{"compound": "SiH₃Cl* → SiH₃* + Cl* on the Ni-terminated (100) surface of δ-Ni₂Si (b < a < c setting) with 2.9 CH₂CHCH₂/nm² preadsorbed", "system": "1.05 nm² cell", "method": "optB88-vdW//rev-vdW-DF2", "remark": "the same calculation in rev-vdW-DF2 missed its lab check on clean surfaces' barriers; the barrier may be too high, as the path starts above the reactants' lowest state; the layer rearranges into a higher form than its reference, and a lower one may exist; the barrier may be too low, as DFT didn't follow the whole path", "saddle-point energy with respect to the gaseous reactant [eV]": -0.16, "ΔΔE_TS (covered − clean, each vs. gas phase) [eV]": 0.89}
{"compound": "C₂H₅(ads) on F-precovered Ir(111) with an F areal density of 11.6 × 10^14 cm⁻²", "system": "1.03 nm² cell", "method": "rev-vdW-DF2", "net Bader charge of the adsorbate [e]": 0.29, "ΔΦ_ads [eV]": -0.78, "maximum harmonic vibrational wavenumber of the adsorbate [cm-1]": 3042}